Q: What does PBEsol on HSE06 geometries give for interstitial Hf (Hf_i) in Si-I (charge +1, spin 3/2, about Td symmetry, nucleus: Hf with 10 Si at 2.51 to 2.80 Å, part of the defect and with the most spin)?
A: The net spin on the atom (in its Voronoi cell) is 0.503 electrons.

Q: What does PBEsol on HSE06 geometries give for Fe at the Si position (Fe_Si) in 4H-SiC (4H polytype, charge +1, spin 3/2, on the hexagonal site of Si, about C3v symmetry, nucleus: Si with 4 C at 1.87 to 1.89 Å, 3.13 Å from the atom with the most spin, mean of 3 alike) (remark: the ground state is unsure; not a gapped ground state in this method)?
A: The net spin on the atom (in its Voronoi cell) is 0.026 electrons.